Computed values

MoVS4 (space group P-3m1), +1% uniaxial strain along [1-100] | PBE+D3(BJ) | mean atomic volume: 17.0 Å³/atom
Al2AsSb (space group P-4m2, #115), on the lattice of Ga2AsSb | DFT-PBE | elastic constant C33: 85.98 GPa | elastic constant C44: 41.96 GPa | isotropic Poisson ratio (VRH): 0.248 | isotropic aggregate V_P: 5.082 km s⁻¹ | polycrystalline transverse sound velocity: 2.942 km s⁻¹ | θ_D from elastic constants: 324.3 K